Calculated properties

At the DFT-r2SCAN level, Pt$_{8}$DyP$_{2}$ (No. 12) shows a states at the Fermi level per eV per atom of its element (Dy 5d) of 0.27, a states at the Fermi level per eV per atom of its element (Pt 5d) of 0.37 and a states at the Fermi level per eV per atom of its element (P 3p) of 0.22. According to DFT-HSE06, Sn$_{3}$Li$_{2}$Br$_{8}$ (No. 12) has a theoretical band gap of 3.14 eV.